First-principles data

## an extra Li atom in amorphous silicon oxycarbide with 9% C and no H, charge +1, Fermi level at mid-gap, mean over cells' lowest sites
DD-PBE0 on r²SCAN geometries results
remark: not checked against measurements; the glass is a bond-switching model
solution energy relative to a free Li atom: -3.47 eV

## Ni2Al3 (P-3m1, #164), C bound to the Al vacancy, most favorable of the nonequivalent Al sites, C surrounded by 4 Ni and 1 Al, counting the cost of creating the vacancy, C supplied by CH4 with H2 evolution, Al chemical potential from its elemental phase
r2SCAN meta-GGA results
remark: not checked against measurements
E_sol (no ZPE): 5.84 eV
solution energy E_sol including zero-point energy: 5.23 eV